First-principles data

compound	space group	case	method	DOS near E_F (about ±0.2 eV) [states/eV per atom]	total energy per atom referenced to zero strain [meV per atom]	direction-averaged in-plane stress σ_ip (positive for tension) [GPa]
UReB3	P63/mmc	+3.6% biaxial strain in the (0001) plane	r2SCAN meta-GGA	0.780	54.79	20.13